DFT results

crystal & system & functional & remark & result \\
\hline
the reaction MoO2(acac)2* → MoO2(acac)* + acac* on Mo(110) precovered with 3.4 C2H5 per nm² & 1.75 nm² cell, acac: acetylacetonate & RPBE//rev-vdW-DF2 & the barrier may be far too high, as the path may not begin at the reactant's lowest pose; the barrier may be far too high, as the top wasn't joined to the reactant; no saddle, as the path falls straight to the products & E$_{max}$(proposed path) − E(adsorbed reactant) 0.53 eV; energy of the highest point on the proposed path relative to the gas-phase reactant -0.37 eV \\
surface dissociation step SiHI$_3$* + * → SiHI$_2$* + I* on Co/Si-terminated CoSi$_2$(110) & - & r²SCAN+rVV10//rev-vdW-DF2 & the same calculation in rev-vdW-DF2 missed its lab check; an earlier saddle may be higher; it probably has a faster way to split; no saddle, and the path may rise further & E$_{max}$(proposed path) − E(adsorbed reactant) 0.22 eV; energy of the highest point on the proposed path relative to the gas-phase reactant -0.99 eV \\
Ni(PF$_3$)$_4$* → Ni(PF$_3$)$_3$* + PF$_3$* on C$_2$H$_5$-precovered (4.9 nm⁻²) Al/Ni-terminated NiAl(110) & periodic surface cell of 1.64 square nanometres & r²SCAN+rVV10//rev-vdW-DF2 & the same calculation in rev-vdW-DF2 missed its lab check on clean surfaces' barriers; no saddle was found on the path & E$_{max}$(proposed path) − E(adsorbed reactant) 1.69 eV; energy of the highest point on the proposed path relative to the gas-phase reactant 1.13 eV; E$_{max}$(covered) − E$_{max}$(clean) along the proposed path, each referenced to the gas 0.13 eV \\
RuO$_4$* dissociation to RuO$_3$* + O* on Si/Ru(10$\bar{1}$5) with 5.9 Si atoms/nm² & periodic surface cell of 1.35 square nanometres & rev-vdW-DF2 & this method missed its lab check on clean surfaces' barriers; the barrier may be far too high, as the top wasn't joined to the reactant; no saddle, as the path falls straight to the products & E$_{max}$(proposed path) − E(adsorbed reactant) 0.43 eV; energy of the highest point on the proposed path relative to the gas-phase reactant -6.19 eV \\
reaction Al(N(CH3)2)(Cp)* → Al(Cp)* + N(CH3)2* on Al/Cu-terminated η2-CuAl(001) (axes b < c < a) & - & r²SCAN+rVV10//rev-vdW-DF2 & the same calculation in rev-vdW-DF2 missed its lab check; no saddle was found on the path & E$_{max}$(proposed path) − E(adsorbed reactant) 0.84 eV \\
the reaction MoI3* → MoI2* + I* on Si-terminated hexagonal MoSi2(10-11) & - & r²SCAN+rVV10//rev-vdW-DF2 & the same calculation in rev-vdW-DF2 missed its lab check; the surface itself rearranges; no saddle, as the path falls straight to the products & E$_{max}$(proposed path) − E(adsorbed reactant) 0.13 eV \\
the reaction SiBrI2* → SiBrI* + I* on Si-terminated ZrSi2(021) (axes c < a < b) & - & rev-vdW-DF2 & this method missed its lab check; no saddle, as the path falls straight to the products; the top lies below the separated reactants or products & E$_{max}$(proposed path) − E(adsorbed reactant) -0.04 eV \\
Al(CH3)2Cp(ads) → Al(CH3)Cp(ads) + CH$_3$(ads) on RuAl(110) with mixed Al/Ru termination & - & r²SCAN+rVV10//rev-vdW-DF2 & the same calculation in rev-vdW-DF2 missed its lab check; an adsorbate's ring lies on the surface, and has nearly left its metal; no saddle was found on the path; the slab's lower magnetic state isn't used & E$_{max}$(proposed path) − E(adsorbed reactant) 0.08 eV \\
reaction AlH(CH3)2* → Al(CH3)2* + H* on Al-terminated γ-TiAl(110) precovered with 3.7 CH3CH(CH3)O per nm² & periodic surface cell of 1.37 square nanometres & r²SCAN+rVV10//rev-vdW-DF2 & the same calculation in rev-vdW-DF2 missed its lab check on clean surfaces' barriers; an adsorbed state may be short-lived; the layer rearranges into a higher form than its reference, and a lower one may exist; the search may have missed a lower arrangement of the layer; the barrier may be far too high, as the top wasn't joined to the reactant; no saddle, as the path falls straight to the products; the slab's lower magnetic state isn't used; further bonds break past the saddle & E$_{max}$(proposed path) − E(adsorbed reactant) 0.47 eV \\
reaction AlH3(N(CH3)3)* → AlH3* + N(CH3)3* on Al/Ir-terminated IrAl(110) precovered with 9.8 F per nm² & periodic surface cell of 1.02 square nanometres & RPBE//rev-vdW-DF2 & the surface itself rearranges; a bond is so stretched that an adsorbate may be little more than its pieces; the layer rearranges into a lower form than its reference; it may split as it lands; the layer has a lower arrangement that the search missed; counts from the reactant's rearranged layer; the search may have missed a lower arrangement of the layer; may include a further rebuilding of the surface; no saddle was found on the path & E$_{max}$(proposed path) − E(adsorbed reactant) 0.45 eV \\
hydrogen transfer from SiH$_3$Br* to the Sc/Si-terminated ScSi(010) surface (c < a < b axis convention) to give SiH$_2$Br* and H* & - & optB88-vdW//rev-vdW-DF2 & the same calculation in rev-vdW-DF2 missed its lab check; it probably has a faster way to split; no saddle was found on the path & E$_{max}$(proposed path) − E(adsorbed reactant) 0.00 eV; energy of the highest point on the proposed path relative to the gas-phase reactant -1.74 eV \\
the reaction SiH2I2* → SiHI2* + H* on Si-terminated MnP-type RhSi(011) (axes b < a < c) precovered with 8.8 Cl per nm² & 1.58 nm² cell & rev-vdW-DF2 & this method missed its lab check on clean surfaces' barriers; no saddle, and the path may rise further & E$_{max}$(proposed path) − E(adsorbed reactant) 0.51 eV; maximum of the proposed path's energy profile (separately adsorbed products set to zero) 1.42 eV \\